Calculated properties

rock-salt nickel oxide | DFT-PBE (remark: not the ground state) | net magnetic moment 0.75 μB/atom
wurtzite-stannite Cu2CdGeS4 (space group Pmn21), Cl substituting for S (site 2 of 3), 1 in 16 | PW91 | net spin moment of the cell 0.936 μB | largest spin moment on one atom 0.248 μB
BiSbS3 (space group R3m), sheet, 3L | PBE+D3 (remark: doubtful) | electron affinity 5.20 eV
(100)-oriented Pd2Ni5 surface (space group C2/m), 12.5 Å thick film | revPBE | work function 4.45 eV
Sb4SSe2Te3, neutral V_Se center (3-fold site) in a sheet, supercell of 20 atoms | HSE06@PBE (remark: doubtful) | ionization energy 4.20 eV
Cd3MgZn2S4Se2 (space group P3m1) | DFT-PBEsol | formation energy -0.74 eV/atom
Bi4TeSe2 (space group C2/m) | PET-OMAD-S+D3(BJ) (machine-learned potential) | volume 29.2 Å³/atom
SrHg, (110) film, about 8 Å thick, with Lu for the outermost Sr | DFT-PBEsol (remark: doubtful) | density of states within about 0.2 eV of the Fermi level 0.914 states/eV per atom
GeSb2SeTe3, I substituting for Te (next to 3 Ge) in a sheet, 1 in 12 | DFT-PBEsol | lattice constant a 4.170 Å | height between the outermost atoms 10.60 Å | mean distance from the doped site to its 3 nearest neighbours 2.971 Å | change in area per atom 1.629 %
(10-10)-oriented wurtzite aluminum nitride surface, 13.5 Å thick film | MEAM (force field) | surface energy 1.61 J/m2
trimanganese silicide (space group Fm-3m) | revTPSS (remark: doubtful) | density of states within about 0.4 eV of the Fermi level 0.782 states/eV per atom | spin polarisation near the Fermi level -5.02 %
SiGe (space group P1), neutral Si vacancy (site 4 of 5), 30-atom cell, Ge-rich | PET-OMat-S (machine-learned potential) | formation energy 2.62 eV